hexagonal germanium selenide [P6_3mc, hexagonal]; TM (remark: doubtful: it includes the strain energy of another functional's geometry); energy relative to the Pmma phase: 172.3 meV atom⁻¹
monoclinic Nb2Co7 [C2/m, monoclinic], biaxial ε_∥ = +1.6%, (100) plane; PBEsol+SOC; net magnetic moment μ: 0.67 μ_B/atom
Fr2TiH6 [P-3m1]; PET-MAD-S 1.6+D3(BJ) (machine-learned potential); elastic stiffness coefficient c44: 12.01 GPa; Poisson's ratio from the Hill-averaged bulk and shear moduli: 0.279; longitudinal wave velocity of the polycrystalline aggregate: 2.461 km s⁻¹; polycrystalline transverse sound velocity: 1.361 km s⁻¹; Debye temperature from elastic constants: 169.2 K
rhombohedral MoTe2F [R-3m, rhombohedral], using the CrTe2F cell parameters; PBEsol+DMFT; computed VBM–CBM gap: 0.00 eV
tetragonal CsRbRhCl4Br2 [I-4m2, tetragonal]; PET-OMat-S (machine-learned potential); G_VRH: 4.84 GPa; VRH Young's modulus: 12.48 GPa; elastic stiffness coefficient c11: 17.04 GPa; elastic stiffness coefficient c12: 6.89 GPa; elastic stiffness coefficient c13: 7.54 GPa; elastic stiffness coefficient c33: 11.69 GPa
orthorhombic CaFeIrGe2 [F222, orthorhombic], I-4m2 ordering; EV93; electronic DOS in a window of about ±0.4 eV centered on the Fermi energy: 0.749 states/eV per atom; electron spin polarization in an energy window around E_F: -38.82 %; largest on-site spin moment: 1.938 μB
CrPd [P4/mmm]; LDA; electronic DOS in a window of about ±0.4 eV centered on the Fermi energy: 1.210 states/eV per atom; largest on-site spin moment: 1.869 μB; magnetocrystalline anisotropy energy (MAE, easy axis positive): 0.013 meV atom⁻¹; magnetocrystalline anisotropy energy density (positive for an easy axis): 0.158 MJ/m³; m_L (most magnetic element): -0.007 μB
orthorhombic MnNF [Pmn2_1, orthorhombic], 8 GPa; LDA; V/N: 8.9 Å³ per atom
orthorhombic La3Fe2Sn7 [Cmmm, orthorhombic]; WC; electronic DOS in a window of about ±0.4 eV centered on the Fermi energy: 0.716 states/eV per atom; electron spin polarization in an energy window around E_F: -25.09 %; largest on-site spin moment: 1.342 μB
monoclinic Al4Ge4Te3S [Pm, monoclinic], using the Ga4Ge4Te3S cell parameters; LDA; computed E_g (direct): 0.601 eV
orthorhombic Ba2Mg6Si2Ge [Imm2, orthorhombic]; PBEsol; V/N: 25.3 Å³ per atom
hexagonal NbCrPt6 [P-6m2, hexagonal]; r2SCAN; V/N: 15.3 Å³ per atom
monoclinic Ag3InGa2Se6 [C2/m, monoclinic], uniaxial strain ∥ [100]: +3%; PET-MAD-S 1.6 (machine-learned potential); V/N: 21.2 Å³ per atom
tetragonal barium zirconate [I4/mcm, tetragonal]; WC; computed VBM–CBM gap: 3.14 eV; vs lab value: BaZrO3 (cubic perovskite, Pm-3m): band gap = 5.3 eV
CSe2 [Pa-3], at 3 GPa; HSE06+D3; relative enthalpy ΔH vs. the P42/mnm polymorph: -12.10 meV atom⁻¹
Hf3TaSiGe [Ama2]; PET-OMat-S (machine-learned potential); formation energy per atom: -0.62 eV per atom
orthorhombic TiNiSi [Pnma], +1.2% shear strain between [010] and [001]; r2SCAN; mean nearest-neighbour distance: 2.378 Å; distance from titanium to the closest atom in its first coordination shell: 2.569 Å; longest Ti–X distance (X = first-shell neighbor): 2.899 Å
ε-indium monoselenide [P-6m2, hexagonal], uniaxial strain ∥ [11-20]: +1.2%; HSE06+D3; c lattice constant: 17.06 Å; crystal density: 5.323 g/cc; mean nearest-neighbour distance: 2.639 Å; distance from indium to the closest atom in its first coordination shell: 2.639 Å; longest In–X distance (X = first-shell neighbor): 2.790 Å; average strain perpendicular to the loading direction: -0.350 %; vs lab value: unstrained InSe (rhombohedral, R3m): density = 5.59 g/cm³; unstrained InSe (ε, P-6m2): c = 16.7 Å
MgCd4O5 [I4/m], -1% uniaxial strain along [100]; r2SCAN; computed E_g (direct): 1.643 eV
trigonal Ni2PdCuSn4 [P-3m1, trigonal]; r2SCAN; a: 4.013 Å; c lattice constant: 10.38 Å; crystal density: 8.737 g/cc; mean nearest-neighbour distance: 2.582 Å
tetragonal Ta2Ru2Al [P4/mbm, tetragonal]; PBEsol; electronic DOS in a window of about ±0.2 eV centered on the Fermi energy: 0.710 states/eV per atom
tetragonal Sc3TiPd4 [I4/mmm, tetragonal], biaxial ε_∥ = +2%, (001) plane; PBEsol; V/N: 17.1 Å³ per atom
TaPt7 [Fm-3m]; PBEsol; V/N: 15.2 Å³ per atom
monoclinic C2H4Sb4 [Cc, monoclinic], 3 GPa; revM06; computed E_g (direct): 2.184 eV